DFT results

ReIr$_{3}$ in P6$_{3}$/mmc by DFT (r2SCAN) -> volumetric mass density 22.24 g/cm3, energy above the lowest-energy combination of other phases 53 meV per atom, energy of cohesion 7.31 eV/atom, D(E$_{F}$) 0.85 per eV per atom
Sm2YAu3Sb4 in Cc by DFT (r2SCAN) -> E$_{form}$ -0.97 eV/atom
HgIn$_{2}$HfS$_{6}$ in I4$_{1}$/amd by r2SCAN+rVV10 -> E$_{form}$ -0.94 eV/atom
La4O5Te in I-4 by DFT (r2SCAN) -> total magnetic moment per atom 0.00 μB/atom
IrCu$_{3}$H$_{6}$ in Im-3m by r2SCAN+rVV10 -> total magnetic moment per atom 0.00 μB/atom
La2Th2O7 in Fd-3m by hybrid DFT (HSE06) -> calculated E$_{gap}$ 3.43 eV
CoAl2 in Fm-3m by DFT (r2SCAN) -> volumetric mass density 4.24 g/cm3, energy above the lowest-energy combination of other phases 251 meV per atom, energy of cohesion 4.16 eV/atom, D(E$_{F}$) 0.63 per eV per atom
Th$_{5}$Ge$_{3}$ in P6$_{3}$/mcm by DFT (r2SCAN) -> V/N 27.8 Å^3/atom
YPd$_{4}$Cu$_{6}$Au$_{2}$ in Cm, (10-1) facet by DFT (r2SCAN) -> surface energy 1.46 J m⁻²
NaCo2ThN2 in P42/nnm by DFT (r2SCAN) -> maximum atomic magnetic moment μ$_{max}$ 1.54 μB, volume magnetization μ$_{0M}$ 0.39 T, abs(P(E$_{F}$)) 99 %, energy by which FM order is favored over the best competing order 35.4 meV per magnetic atom
PdSn4Te4 in R3m by r2SCAN+rVV10 -> V/N 30.9 Å^3/atom
Ca$_{9}$ReO$_{9}$ in P4/nmm by DFT (r2SCAN) -> bulk modulus 120 GPa
Ca$_{2}$Cu$_{2}$Ga in Immm, (112) facet by DFT (r2SCAN) -> vacuum work function 3.21 eV
Ca3Al2Hf2SiO12 in I41/acd by an estimate of Ce³⁺'s light (r2SCAN+U ΔSCF and a learned potential's force constants) -> predicted Stokes shift ΔS of the Ce³⁺ activator 0.27 eV, estimated FWHM of each of the two Ce³⁺ emission bands at 300 K 222 meV
L12 Ni3Pt in Pm-3m by DFT (r2SCAN) -> V/N 11.9 Å^3/atom
WFeAl$_{4}$ in P4/mmm by DFT (r2SCAN) -> volumetric mass density 6.86 g/cm3, energy of cohesion 4.58 eV/atom, D(E$_{F}$) 0.446 per eV per atom
Zn$_{20}$Ge$_{2}$Si$_{18}$AsN$_{39}$ in P1 by DFT (r2SCAN) -> ε$_{∞}$ (r2SCAN) 5.04
ZnGaIO$_{6}$ in P312 by r2SCAN+rVV10 -> E$_{form}$ -1.06 eV/atom
Ni$_{13}$Pt$_{11}$ in P-3m1, (10-10) facet by DFT (r2SCAN) -> surface energy 2.10 J m⁻²
Ac$_{2}$MgTiS$_{6}$ in P2$_{1}$/c by r2SCAN+rVV10 -> calculated E$_{gap}$ 1.29 eV
Cs2Cu3Se4 in C2/m by DFT (r2SCAN) -> volumetric mass density 5.35 g/cm3, energy above the lowest-energy combination of other phases 70 meV per atom, energy of cohesion 3.20 eV/atom, D(E$_{F}$) 0.83 per eV per atom
Ba$_{3}$SrAg$_{8}$Si$_{4}$S$_{16}$ in P-42m by a fit to the RPA's screening (on r2SCAN's bands) -> screening parameter 1.28 Å⁻¹
Hf$_{2}$GeSiAs$_{2}$ in P-4m2 by DFT (r2SCAN) -> E$_{form}$ -0.73 eV/atom
Rb$_{2}$GdScO$_{4}$ in Pbcn by an estimate of Ce³⁺'s light (r2SCAN+U ΔSCF and a learned potential's force constants) -> predicted Stokes shift ΔS of the Ce³⁺ activator 0.29 eV, estimated FWHM of each of the two Ce³⁺ emission bands at 300 K 234 meV